DFT results

(112̄0) hexagonal C1 F1 Fr1 O3 Pb1 surface [P6̄m2], t_film = 13.5 Å | DFT-PBEsol | electron affinity 2.18 eV
(100) tetragonal Mg1 Rb1 Sb1 surface [P4/nmm], t_film = 7.3 Å | HSEsol+SOC | electron affinity 2.67 eV